Calculated properties

r²SCAN+rVV10 gives Ge₂Sb₂Te₅ (0001) [P3̄m1] with an AlTi₄N₃ (0001) [P6₃/mmc] overlayer a shortest nearest-neighbour distance across the interface of 2.64 Å and an interface dipole potential step ΔV of 0.692 eV.
r²SCAN+rVV10 gives CaMg₂Bi₂ (0001) [P3̄m1] with a HfTe₂ (0001) [P3̄m1] overlayer a shortest nearest-neighbour distance across the interface of 3.06 Å and an interface dipole potential step ΔV of 1.05 eV.
r²SCAN+rVV10 predicts that Bi₂O₂Te (103) [I4/mmm] with a Ta₂C (011̄1) [P3̄m1] overlayer has a shortest nearest-neighbour distance across the interface of 2.00 Å and an interface dipole potential step ΔV of 0.511 eV.
r²SCAN+rVV10 predicts that P-3m1 Sc2C(0001) on F-43m BAs(110), fit 3 has a shortest nearest-neighbour distance across the interface of 2.35 Å and an interface dipole potential step ΔV of -1.17 eV.